Simulation summary

Compound; Symmetry; Case; Theory; Result; expt.
griceite (LiF); -; -; PET-MAD-S 1.6 (machine-learned potential); "Voigt–Reuss–Hill shear modulus 52.17 GPa; VRH-averaged elastic modulus E 125.5 GPa; elastic constant C11 124.6 GPa; elastic constant C12 43.35 GPa; elastic constant C44 61.70 GPa; polycrystalline Poisson's ratio ν (Hill average) 0.203"; shear modulus = 45 GPa, Young's modulus = 110 GPa, C11 = 111 GPa (cubic, single crystal, 298 K), C12 = 47.67 GPa (NaCl type, single crystal, 298 K, adiabatic), C44 = 64.9 GPa (rock salt), Poisson's ratio = 0.216 (NaCl structure, polycrystal, 298 K, Voigt-Reuss-Hill average of single-crystal constants, from single-crystal elastic constants)
GaAlN2; R3m; +2% biaxial strain in the (0001) plane; PET-MAD-S 1.6 (machine-learned potential); mean atomic volume 11 Å^3/atom; -
GaB7N8; Imm2; at a pressure of 1.5 GPa; r2SCAN+D4; CBM effective mass 0.56 m₀; -
TaNbP2; P4/mmm; -; PET-OMAD-S (machine-learned potential); "elastic constant C44 27.13 GPa; polycrystalline Poisson's ratio ν (Hill average) 0.365; longitudinal sound velocity v_l (polycrystalline) 5.471 km/s; isotropic aggregate V_S 2.524 km/s; Debye temperature (elastic) 337.1 K"; -